DFT results

crystal	symmetry	system	functional	remark	result	experimental value
FeIn2SnO6	No. 146	-	DFT-r2SCAN	-	V/N 12.2 A^3/atom	-
LaYTi2O5S2	No. 107	gap: HSE06, wavelength: 589, thickness: 500	an independent-particle absorption spectrum (r2SCAN, shifted to HSE06's gap)	-	calculated absorption onset offset E_onset − E_g 0.86 eV; index of refraction at 589 nm 2.52; birefringence value (Δn) at λ = 589 nm 0.027	-
Sc2TaB6	P6/mmm	-	DFT-r2SCAN	-	compression modulus 232 GPa	-
PaCoGe(10-12) surface	No. 186	no spin	DFT-r2SCAN	may be polar	surface formation energy 1.45 J m⁻²	-
LiAl7	P4/mmm	-	DFT-r2SCAN	-	V/N 16.0 A^3/atom	-
Bi6UO12	R-3	(11-20) surface	DFT-r2SCAN	-	surface formation energy 0.26 J m⁻²	-
Al2Zr5O13	No. 10	-	r2SCANh	-	ε_s 13.1	-
Cr2TiO5	No. 15	-	DFT-r2SCAN	-	V/N 10.1 A^3/atom	-
BaSn7S8	No. 8	-	DFT-r2SCAN	-	compression modulus 29 GPa	-
Na2Li2Zn15	No. 166	-	DFT-r2SCAN	-	minimum over directions of the r2SCAN phonon-limited resistivity ρ at 300 K 14.75 μΩ-cm	-
Na14Cu7Ti5Sn2O28	No. 2	-	r2SCAN+U	-	frequency of the lowest Γ-point optical mode 59 cm⁻¹	-
ThMnFe3P12	No. 148	-	DFT-r2SCAN	-	theoretical density 5.74 g/cc; decomposition energy (negative if stable) 25 meV per atom; cohesive energy per atom 4.32 eV per atom; density of states at the Fermi level 0.08 per eV per atom	-
LiCa2AlSi2	No. 11	-	DFT-r2SCAN	-	theoretical density 2.26 g/cc; decomposition energy (negative if stable) 17 meV per atom; cohesive energy per atom 3.61 eV per atom; density of states at the Fermi level 0.10 per eV per atom	-
Ag2MgTe2	P-3m1	-	r2SCAN+rVV10	-	modulus of rigidity (G) 22 GPa; Young's modulus E 59 GPa	-
K3Tc4O12	P23	-	r2SCAN+rVV10	the magnetic order is undecided	total magnetic moment per atom 0.08 μ_B/atom	-
ZrTi3N3	No. 12	-	DFT-r2SCAN	-	total magnetic moment per atom 0.00 μ_B/atom	-
Ba5Co2N4	No. 130	temperature: 300	Boltzmann equation in PET-OMat, on a structure that the potential relaxed and DFT didn't	-	MLIP-BTE average phonon linewidth normalized by frequency at 300 K 6.19 %; ratio of coherences' conductivity κ_C to total lattice thermal conductivity at 300 K (Boltzmann equation, machine-learned force field) 28.91 %; τ_4ph⁻¹/τ_tot⁻¹ for heat-carrying phonons at T = 300 K (machine-learned potential, Boltzmann equation) 9.0 %; κ-weighted median phonon MFP (MLIP, BTE, 300 K) 15.3 nm	-
La2YTa2SbO12	C2/c	-	HSEsol	-	formation energy from the elements -3.11 eV per atom	-
NiZr(BO3)2(01-12) surface	No. 148	-	r2SCAN+U	-	E_vac − E_VBM 7.95 eV	-
LiLuF4	P21/c	-	DFT-r2SCAN	-	ε_∞ 2.32; frequency of the lowest Γ-point optical mode 1 cm⁻¹; highest zone-centre phonon wavenumber with the longitudinal-optical (LO) correction 591 cm⁻¹	-
scandium orthoaluminate	No. 161	-	DD-r2SCANH	-	calculated band-gap energy 7.87 eV	-
Ba2SnSbO6	No. 160	-	r2SCAN+rVV10	-	V/N 14.6 A^3/atom	-
tetragonal silver monoiodide	No. 129	-	r2SCAN+rVV10	-	formation energy from the elements -0.27 eV per atom	AgI (phase not stated): formation enthalpy = -61.84 kJ/mol, or -0.3205 eV/atom (298 K)
AlSi2C2N(21-30) surface	No. 186	-	DFT-r2SCAN	-	surface formation energy 2.76 J m⁻²	-